Calculations on monoclinic Hf3SnSe8 (space group P2/m) with r2SCAN+D3(BJ) (remark: doubtful: the gap is so narrow that the bands may be crossed or inverted) yield a computed Eg^dir of 0.376 eV.
With PBEsol, we obtain for a (10-10)-oriented surface of hexagonal AuZn5 (space group P-62m) (12.4 Å film) a vacuum work function of 3.93 eV.